Simulation summary

- H interstitial (H_i) near the interface, nitrided SiO$_2$ on 4H-SiC polar faces, depth 3.5 Å in a-SiO$_2$ from interface 1, Si-face 4H-SiC(0001)/nitrided SiO$_2$, binds to 1 C in charge state +1 and to 1 Si in charge state -1: r2SCAN meta-GGA (remark: one site in one model; one charge is only metastable; its depth differs with its charge; the same calculation in HSE06 missed its lab check) transition level above valence band of 4H-SiC (+1/0) 4.05 eV